* vacuum-separated HfO2 (101) slab containing 8 cation planes and constructed from the non-centrosymmetric orthorhombic structure (space group Pca2_1), polar axis c, with 1 × (O replaced by N on the positive face and H⁺ added on the negative face) per 36 Å² cell: r2SCAN+rVV10 (remark: not checked against measurements; sensitive to the arrangement of H; the k-mesh can miss a band edge) ionization energy at the positive polar face 6.42 eV, ionisation energy at the polarisation's negative face 5.67 eV, electron affinity (positive polarization face) 2.39 eV, P− surface electron affinity 1.64 eV, calculated energy band gap (counting any surface states) 4.03 eV
* free-standing (112) slab of tetragonal (P42/nmc) ZrO2 with 8 cation layers, indexed on a 3.6 × 3.6 × 5.2 Å cell, 2×1 cell, bare: r2SCAN+rVV10 (remark: the same calculation in HSE06 missed its lab check; it may have no barrier to the lower form; only metastable; the k-mesh can miss a band edge) ionization energy from the bulk VBM averaged over both surfaces 7.08 eV
* a free-standing (001) film of 2 cation layers cut from tetragonal (P42/nmc) Hf0.5Zr0.5O2, indexed on a 3.6 × 3.6 × 5.2 Å cell, Hf and Zr in alternate planes, in-plane lattice relaxed, with areas as cut, bare, held to its symmetry: r2SCAN+rVV10 (remark: the same calculation in HSE06 missed its lab check; keeps its phase only while its symmetry is held; the k-mesh can miss a band edge) ionization energy from the bulk VBM averaged over both surfaces 8.00 eV
* unsupported (01-12) slab of corundum-type α-Al2O3 (space group R-3c) containing 10 cation layers, indexed on a 4.8 × 4.8 × 13.0 Å cell, bare: r2SCAN+rVV10 (remark: the same calculation in HSE06 missed its lab check; the k-mesh can miss a band edge) ionization energy from the bulk VBM averaged over both surfaces 7.33 eV